Simulation summary

crystal	space group	method	γ_surf [J m⁻²]
Bi₃SrBa (210)	Pnna, orthorhombic	r2SCAN+rVV10	0.55